Computed values

Hf<sub>5</sub>CN<sub>4</sub> [#166]; SCAN; calculated energy gap 0.00 eV